Calculated properties

| crystal | symmetry | system | theory | remark | energy of formation [eV] |
|---|---|---|---|---|---|
| AgCu2 | C2/m | neutral V_Cu center (site 2 of 3), 36-atom cell, Ag-rich | DFT-HSE06 | doubtful: it includes the strain energy of another functional's geometry | 0.75 |